DFT results

the reaction Ir(C2H4)2(acac)* + H* → Ir(C2H4)2* + Hacac* on Ir(100), Hacac: acetylacetone (enol), acac: acetylacetonate / harmonic transition-state theory on rev-vdW-DF2 (remark: this method missed its lab check on barriers; a bond is so stretched that an adsorbate may be little more than its pieces; the saddle is only one stage's, and another may be higher; DFT didn't follow the whole path; an earlier saddle may be higher) / lg(k_rev/s⁻¹) at 300 °C, site-normalised, unit coverages -3.7
borosilicate glass with four B to 15 Si (modelled as Si30B8O72), reaction Si-O + HCl → Si-Cl + H-O of one molecule with one Si-O bond, at one 1.62 Å bond picked as typical, with the attacked Si bonded to 4 O, and the leaving O to 2 Si at an angle of 151° to the bond / r²SCAN+rVV10 (remark: this method missed its lab check on reaction energies; the glass is a bond-switching model) / ΔG of reaction at 25 °C, 1 bar per gas 1.73 eV / ΔG of reaction at 400 °C, 1 bar per gas 2.32 eV / ΔG of reaction at 900 °C, 1 bar per gas 3.06 eV
Ga vacancy near the pseudomorphic Al0.25Ga0.75N/GaN(0001) interface, 3.6 Å into the GaN from interface 1, the Ga face, (0001), of GaN against Al0.25Ga0.75N, at a site bonded to 4 N / HSE06 hybrid DFT (remark: one site in one model; a metastable level; the defect moves or rebonds away from this site; a broken-symmetry spin state; this method missed its lab check; includes rebonding) / position of the vertical +2 → +1 level above the top of the valence band of GaN 1.99 eV / E_relax after vertical transition (+2 → +1) 1.05 eV / configuration coordinate displacement ΔQ for the +2/+1 transition 12.0 amu^½ Å
a-In-Ga-O (cation ratio In:Ga = 1:5), O atom (bonded to 1 In and 2 Ga; 3.84 Å from the defect) at interstitial H (charge -1; as H on metal; nearest metals Ga at 1.5 Å, Ga at 2.3 Å, Ga at 2.9 Å, Ga at 3.3 Å and In at 3.4 Å) / r2SCAN meta-GGA (remark: such values missed their lab check; a learned potential made the glass; usually not the lowest form at this charge) / C_Q (e²qQ/h) of ¹⁷O 5.56 MHz / electric-field-gradient (EFG) asymmetry η 0.36
single adatom of Mg at a step of type A (square microfacet) on Cu(111) / transition-state theory on RPBE with r²SCAN+rVV10's prefactor (remark: the same calculation in r2SCAN+rVV10 missed its lab check on barriers; the prefactor is assumed, and may be tenfold off) / rate constant k(25 °C) per path for descent of the step by the exchange mechanism 140000 s⁻¹ / rate constant k(100 °C) per path for descent of the step by the exchange mechanism 3.8e+06 s⁻¹ / rate constant k(250 °C) per path for descent of the step by the exchange mechanism 1.6e+08 s⁻¹ / rate constant k(400 °C) per path for descent of the step by the exchange mechanism 1.3e+09 s⁻¹
one Zn atom on free-standing monolayer 1T-PtS2 with one S vacancy in the upper face, where it lands from below / r²SCAN+rVV10 / Bader charge of Zn 0.91 e / Hirshfeld spin moment of Zn 0.00 μ_B / total spin magnetic moment 0.0 μ_B / shortest Zn-S distance 2.21 Å / shortest Zn-Pt distance 2.45 Å
amorphous phase of In-Ga-Zn-O with 1:2:1 cation stoichiometry, O atom (bonded to 1 In and 2 Ga; 2.73 Å from the defect) at interstitial H (charge -1; as a hydroxyl; nearest metals Ga at 2.4 Å, Zn at 2.6 Å, In at 3.0 Å, Ga at 3.1 Å and Ga at 3.5 Å) / r2SCAN meta-GGA (remark: not checked against measurements; a learned potential made the glass; it may ionize in a larger cell; metals trap two of the electrons, and in HSE06 such forms are almost never as stable as charge +1; without the cell's charged background, about 0.2 eV higher per unit of positive charge; with the core hole its sign may differ) / O 1s BE shift (initial state only) vs. mean O BE of the defect-free film 0.07 eV / O 1s binding energy shift without final-state effects, relative to the same atom in the absence of the defect 0.15 eV
beta-Ga2O3 (C2/m), nitrogen on the oxygen site neighboring lithium on the gallium site (N_O–Li_Ga), charge +2, spin 1/2, on the Ga site with 4 O at a mean 1.84 Å and the O site with 3 Ga at a mean 1.87 Å, about C1 symmetry, nucleus: Ga with 3 O at 1.80 to 1.86 Å and 1 N at 2.06 Å, 2.06 Å from the atom with the most spin / HSE06 hybrid DFT (remark: the isotropic part lacks core polarization) / smallest-magnitude principal value of the ⁶⁹Ga hyperfine tensor -5.19 MHz / ⁶⁹Ga principal hyperfine coupling constant (second largest in magnitude) -12.0 MHz / largest-magnitude principal value of the ⁶⁹Ga hyperfine tensor 14.1 MHz
Ho-substituted Pbca Hf0.5Zr0.5O2 (antipolar orthorhombic), Ho/(all cations) = 12.5%, compensating O vacancy site fraction = 3.12%, stress-free, one quasi-random Hf14Zr14Ho4O62 cell / r2SCAN meta-GGA (remark: not checked against measurements) / pseudocubic short-axis length 5.075 Å / intermediate pseudocubic lattice parameter 5.139 Å / longest cell edge in the pseudocubic setting 5.269 Å
gaseous RuH2(PF3)4, 10 Pa in 100 Pa of N2 / unimolecular rate theory on ωB97M(2)//PBE0-D3(BJ) (remark: the same calculation in ωB97M-V missed its lab check on main-group rates) / log10(k_max / s⁻¹) for total one-step unimolecular decomposition at 200 °C, with k_max an upper bound -1.4 / log10(k_max / s⁻¹) for total one-step unimolecular decomposition at 300 °C, with k_max an upper bound 1.9
a single Sb adatom on bare CoSi2(111), ending in a Si-Co-Si trilayer / RPBE (remark: not checked against measurements) / E_ads (vs. isolated atom, negative = bound) -3.284 eV
Mo(110) bearing 3.6 terrace Cl per nm², etch step *MoCl + *Cl → MoCl2(g) (the Mo is an adatom, and takes Cl from the terrace), 1.12 nm² cell / rev-vdW-DF2//r²SCAN+rVV10 (remark: not checked against measurements) / reaction energy to the adsorbed products, before desorption -0.23 eV